Computed values

gaseous difluoromethane (CH2F2), F atom (bonded to C; one of 2 alike), molecule in vacuo by r2SCAN on r2SCAN+rVV10 geometries → Bader atomic charge q(F) in the electronic ground state -0.67 e, Bader charge of F with the core hole (hole charge included) 0.09 e
CCCHCCC adsorbed on Mo(321) by optB88-vdW//rev-vdW-DF2 (remark: the same calculation in rev-vdW-DF2 missed its lab check) → reaction energy of formation from gaseous CH4 and gaseous H2 6.05 eV
monoclinic zirconia, Mo interstitial (Mo_i), each chemical potential set to the energy per atom of the pure element by HSE (remark: a lower state may be missing; a hybrid suits this metal reservoir poorly; not checked against measurements) → defect formation energy ΔHD,q (q = +1, EF = EV) 1.00 eV, defect formation energy ΔHD,q (q = 0, EF = EV) 5.25 eV
NH2⁻ + Mo(NH2)3 fragmentation channel in DEA to gaseous Mo(NH2)4 by PBE0-D3(BJ)//ωB97X-D3(BJ) (remark: not checked against measurements) → Eth (thermochemical, 0 K) 2.30 eV
H2O adsorbed on bare W(110), coverage 0.88 per nm², intact by r2SCAN+rVV10 → min. d(O–W), adsorbate O to surface W 2.26 angstrom, largest-magnitude change in O-H bond length on adsorption (signed) 0.009 angstrom
IGZO (P2/m), Si at the Ga position (Si_Ga), ordered cations, ground-state configuration in each charge state by HSE (remark: not checked against measurements) → relaxation volume in charge state +1 with the Fermi level at the valence band maximum -0.7 Å^3, relaxation volume ΔV_rel of the +1 charge state, Fermi energy at the conduction band edge 3.0 Å^3, change in formation energy per unit tensile biaxial strain in the (001) plane for charge state +1 with the Fermi level at the valence band maximum 169 meV/%, ∂E_form/∂ε for [100] uniaxial loading with free lateral relaxation, tensile strain positive, charge +1, Fermi energy at the VBM 33 meV/%
aluminum arsenide, Nb at the Al position (Nb_Al) by DD-RSH-CAM → emission FWHM at room temperature for electron capture in charge state +1 0.24 eV
interstitial O2 in a-Ga2O3, charge -2, as a peroxide ion, with O bonded to Ga at 1.94 Å, Ga at 2.06 Å, and O bonded to Ga at 2.05 Å, Ga at 2.06 Å by r²SCAN (remark: a learned potential made the glass) → r(O–O) 1.469 angstrom, ω_max of the defect (harmonic, host fixed) 888 cm-1, average Bader charge of those O atoms -0.71 e
Rh(cyclo[CCHCHCHCH])(cod) adsorbed on Rh(211), cod: 1,5-cyclooctadiene by optB88-vdW//rev-vdW-DF2 (remark: the same calculation in rev-vdW-DF2 missed its lab check) → formation energy relative to Rh(s), CH4(g) and H2(g) 10.32 eV
bare Ru(0001) slab, O atom (bonded to C; one of 3 alike) of intact adsorbed W(CO)6, coverage 0.99 × 10¹⁴ cm⁻² by r2SCAN ΔSCF on r2SCAN+rVV10 geometries (remark: its lab check passed, but had no case like this; at best metastable, as a reacted form is lower; a charge-transfer final state, so the main line may lie higher) → O 1s BE (vs. EF, one-point calibration to experiment) 532.29 eV
atomic fluorine on the bare Ir(111) surface, coverage of 0.98 × 10¹⁴ cm⁻² by RPA@PBEsol//r2SCAN+rVV10 (remark: not checked against measurements) → electronic adsorption energy ΔE_ads, exothermic negative -2.65 eV
clean GaN(0001)-2×2 with Ga adatoms, neutral Zn atom on Ga's site, 1.05 nm² cell by HSE06-D3(BJ)//r2SCAN+rVV10 (remark: r2SCAN+rVV10 missed its lab check; the polar slab has an unscreened field) → segregation energy from the fifth atomic layer to an adatom's place (negative if favourable) -0.45 eV, segregation energy from the fifth atomic layer to the top atomic layer (a site that bears an adatom) (negative if favourable) -0.54 eV, segregation energy from the fifth atomic layer to the top atomic layer (a threefold site) (negative if favourable) -0.68 eV, relative energy of the impurity in the third vs. the fifth atomic layer (negative if the third is more stable) -0.18 eV